Crystal  Space group  Method  Result  measured
cubic GeSi$_{7}$C$_{8}$  F$\bar{4}$3m, cubic  r2SCAN meta-GGA  volume 11 Å³ per atom  -
rhombohedral CsHf$_{3}$ZrN$_{5}$ (cesium hafnium zirconium nitride)  R3m, rhombohedral  r2SCAN+rVV10  net moment 0.0 μB per atom  -
rock-salt CaO  Fm$\bar{3}$m, cubic  HSEsol  calculated least direct gap 5.63 eV; density 3.47 g/cm³; energy above competing phases -942 meV/atom  smallest direct gap = 6.88 eV (NaCl structure, 2 K, at X), density = 3.32 g/cm³ (theoretical density)
RbTi5O4Te2  P4/mmm  DFT (PBEsol)  volume 17 Å³ per atom  -
rhombohedral Na$_{8}$Bi$_{7}$SbO$_{24}$  R3, rhombohedral  HSE06 hybrid DFT  calculated band gap with spin-orbit coupling 2.87 eV; density 6.28 g/cm³; energy above competing phases 1 meV/atom  -
tetragonal Ba$_{2}$CuInO$_{3}$Te  P4/nmm, tetragonal  HSE06 hybrid DFT  energy of formation -1.8 eV per atom  -
trigonal LiBaTeI  P$\bar{3}$m1, trigonal  r2SCAN+rVV10  electrons' distance to the next band at their edge 0.18 eV; holes' least distance to the next band, among the states near their edge 0.00 eV; hole mass in the lightest direction 1.40 mₑ; hole mass in the heaviest direction 16.36 mₑ; distance from the holes' edge to the other spin's 0.00 eV; holes' distance to the next band at their edge 0.00 eV  -
tetragonal Cu₂NdSi₂  I4/mmm, No. 139  r2SCAN meta-GGA  bulk modulus 120 GPa  -